hexagonal perovskite barium nickelate, biaxially strained by -1% in the (0001) plane; HSE; perpendicular strain ε_⊥ along the (0001) normal: 0.252 %
WMo2Se6 (P-6m2), biaxially strained by +1.5% in the (0001) plane; HSE06+D3; perpendicular strain ε_⊥ along the (0001) normal: -0.537 %
In6P4AsSb (P3m1), biaxially strained by -3% in the (0001) plane; r²SCAN; perpendicular strain ε_⊥ along the (0001) normal: 1.670 %
Zn4AlGaO7 (P6_3/mmc), biaxially strained by -3% in the (0001) plane; r²SCAN; perpendicular strain ε_⊥ along the (0001) normal: 2.160 %